First-principles data

Formula; Case; Method; Remark; Binding energy (positive if bound) relative to 4 separate atoms of interstitial H 8.1 Å into the Si0.5Ge0.5 (Fermi level at the VBM of Si0.5Ge0.5) [eV]
Ge vacancy with added 4 H near the interface of pseudomorphic Si0.5Ge0.5 on Si(001); 3.5 Å into the Si0.5Ge0.5 from interface 1; r²SCAN; "one site in one model; a nearby site is lower; a lower state of another sort isn't counted; not checked against measurements"; 7.75